DFT results

compound, symmetry, case, method, remark, result
BaNi2As2, "P-3m1, trigonal", -, PBEsol+DMFT, -, maximum long-time d-shell magnetic moment in the paramagnetic phase 0.063 μB; maximum equal-time d-shell moment 1.028 μB; effective mass enhancement 1.250
MgYNi2P2, "P-3m1, trigonal", -, PBEsol+DMFT, -, maximum long-time d-shell magnetic moment in the paramagnetic phase 0.047 μB; maximum equal-time d-shell moment 0.939 μB; effective mass enhancement 1.183
Ni4In5Sn3, P-43m, -, PBEsol+DMFT, -, maximum long-time d-shell magnetic moment in the paramagnetic phase 0.033 μB; maximum equal-time d-shell moment 0.948 μB; effective mass enhancement 1.117
MgNbVO2F8, "Cm, monoclinic", +1.2% strain applied along the [100] axis, PBEsol+DMFT, -, maximum long-time d-shell magnetic moment in the paramagnetic phase 0.000 μB; maximum equal-time d-shell moment 1.374 μB
Mn4Zn3GaGe4, "Amm2, orthorhombic", -, PBEsol+DMFT, -, maximum long-time d-shell magnetic moment in the paramagnetic phase 2.396 μB; maximum equal-time d-shell moment 2.863 μB
BaVN3, "Cmcm, orthorhombic", external pressure of 16 GPa, PBEsol+DMFT, -, maximum long-time d-shell magnetic moment in the paramagnetic phase 0.071 μB; maximum equal-time d-shell moment 1.625 μB
W3MoCo2, "Fmm2, orthorhombic", -, PBEsol+DMFT, -, maximum long-time d-shell magnetic moment in the paramagnetic phase 0.115 μB; maximum equal-time d-shell moment 1.764 μB
SrMgMnPt2, "I-4m2, tetragonal", -, PBEsol+DMFT, not the ground state, maximum long-time d-shell magnetic moment in the paramagnetic phase 3.859 μB; maximum equal-time d-shell moment 3.947 μB
sodium manganese trichloride, "R-3, rhombohedral", +1.5% biaxial strain parallel to (11-20), PBEsol+DMFT, -, maximum long-time d-shell magnetic moment in the paramagnetic phase 4.882 μB; maximum equal-time d-shell moment 4.894 μB
Zr3FeO, "Pm-3m, cubic", in the unit cell of Zr3TiO, PBEsol+DMFT, -, maximum long-time d-shell magnetic moment in the paramagnetic phase 2.462 μB; maximum equal-time d-shell moment 2.720 μB
Hf2NbIn, P4/mmm, -, PBEsol+DMFT, -, maximum long-time d-shell magnetic moment in the paramagnetic phase 0.152 μB; maximum equal-time d-shell moment 1.722 μB; effective mass enhancement 1.056
VPt5, "Cmmm, orthorhombic", -, PBEsol+DMFT, -, maximum long-time d-shell magnetic moment in the paramagnetic phase 0.769 μB; maximum equal-time d-shell moment 2.004 μB; effective mass enhancement 1.312
1T-niobium disulfide, -, -, PBEsol+DMFT, -, maximum long-time d-shell magnetic moment in the paramagnetic phase 0.167 μB; maximum equal-time d-shell moment 1.675 μB; effective mass enhancement 1.121
Lu2PdAg, "P4/mmm, tetragonal", -, PBEsol+DMFT, -, maximum long-time d-shell magnetic moment in the paramagnetic phase 0.010 μB; maximum equal-time d-shell moment 0.769 μB; effective mass enhancement 1.004
Mo3Co, "Pm-3n, cubic", -, PBEsol+DMFT, -, maximum long-time d-shell magnetic moment in the paramagnetic phase 0.524 μB; maximum equal-time d-shell moment 1.768 μB; effective mass enhancement 1.440
MnAl2Te4, "I-42m, tetragonal", sheared by +1.12% between the [001] and [110] axes, PBEsol+DMFT, -, maximum long-time d-shell magnetic moment in the paramagnetic phase 4.812 μB; maximum equal-time d-shell moment 4.833 μB
TaMn, "Pm-3m, cubic", -, PBEsol+DMFT, -, maximum long-time d-shell magnetic moment in the paramagnetic phase 0.059 μB; maximum equal-time d-shell moment 1.751 μB; effective mass enhancement 1.167
ScSbFe2O6, "R3, rhombohedral", -, PBEsol+DMFT, not the ground state, maximum long-time d-shell magnetic moment in the paramagnetic phase 3.858 μB; maximum equal-time d-shell moment 3.879 μB
SrCuRuGe2, "I-4m2, tetragonal", -, PBEsol+DMFT, -, maximum long-time d-shell magnetic moment in the paramagnetic phase 0.147 μB; maximum equal-time d-shell moment 1.461 μB; effective mass enhancement 1.113
LiNbO2, P63/mmc, -, PBEsol+DMFT, -, maximum long-time d-shell magnetic moment in the paramagnetic phase 0.000 μB; maximum equal-time d-shell moment 1.510 μB
CoPt2Cu3, "Cmcm, orthorhombic", -, PBEsol+DMFT, -, maximum long-time d-shell magnetic moment in the paramagnetic phase 1.106 μB; maximum equal-time d-shell moment 1.661 μB; effective mass enhancement 2.292
CaCo2SiGe, "Fmm2, orthorhombic", -, PBEsol+DMFT, -, maximum long-time d-shell magnetic moment in the paramagnetic phase 0.096 μB; maximum equal-time d-shell moment 1.368 μB; effective mass enhancement 1.246
Co5Pd, P-3m1, -, PBEsol+DMFT, -, maximum long-time d-shell magnetic moment in the paramagnetic phase 1.156 μB; maximum equal-time d-shell moment 1.741 μB; effective mass enhancement 2.736
FeAlO4, "P21/c, monoclinic", -, PBEsol+DMFT, not the ground state, maximum long-time d-shell magnetic moment in the paramagnetic phase 2.804 μB; maximum equal-time d-shell moment 3.075 μB
ZrVW, Imma, -, PBEsol+DMFT, -, maximum long-time d-shell magnetic moment in the paramagnetic phase 0.284 μB; maximum equal-time d-shell moment 1.888 μB; effective mass enhancement 1.157
MoRuIrO6, "P3m1, trigonal", +1% biaxial strain parallel to (0001), PBEsol+DMFT, -, maximum long-time d-shell magnetic moment in the paramagnetic phase 1.822 μB; maximum equal-time d-shell moment 2.167 μB
MgV2F6, "C2/m, monoclinic", -, PBEsol+DMFT, not the ground state, maximum long-time d-shell magnetic moment in the paramagnetic phase 2.986 μB; maximum equal-time d-shell moment 3.017 μB
strontium titanate, "R-3, rhombohedral", -1.5% biaxial strain parallel to (10-10), PBEsol+DMFT, -, maximum long-time d-shell magnetic moment in the paramagnetic phase 0.000 μB; maximum equal-time d-shell moment 1.167 μB
Rh3PtGa2, "P-3m1, trigonal", in the unit cell of Rh3NiGa2, PBEsol+DMFT, -, maximum long-time d-shell magnetic moment in the paramagnetic phase 0.077 μB; maximum equal-time d-shell moment 1.216 μB; effective mass enhancement 1.119
full-Heusler Co2FeAl, -, -, PBEsol+DMFT, -, maximum long-time d-shell magnetic moment in the paramagnetic phase 2.564 μB; maximum equal-time d-shell moment 2.776 μB
LaMnFeGe2, "I-4m2, tetragonal", in the unit cell of LaMnFeSi2, PBEsol+DMFT, "doubtful: a control may not isolate what it is meant to, or may not be quite as described", maximum long-time d-shell magnetic moment in the paramagnetic phase 2.737 μB; maximum equal-time d-shell moment 3.112 μB
TaMnRu2, "P4/mmm, tetragonal", -, PBEsol+DMFT, -, maximum long-time d-shell magnetic moment in the paramagnetic phase 3.496 μB; maximum equal-time d-shell moment 3.684 μB